Simulation summary

| Crystal | System | Theory | Remark | Core-level Mo 3d5/2 binding energy (from the Fermi level, calibrated to one measured line) [eV] | Core-level Mo 3d5/2 binding-energy shift (relative to the substrate's own line) [eV] |
|---|---|---|---|---|---|
| (110) surface of molybdenum with a 2×1 superstructure of oxygen in threefold hollows at half-monolayer coverage | surface Mo atom (bonded to O and 10 Mo, and to 2 C of the adsorbate; 1.0 Å below the adsorbate-free surface's top heavy atom) beside intact adsorbed tricarbonyl(1,3-cyclohexadiene)ruthenium, areal coverage of 0.89 per square nanometer | PBEsol ΔSCF on r2SCAN+rVV10 geometries | its lab check passed, but had no case like this; a bond of the surface opens | 228.28 | 0.39 |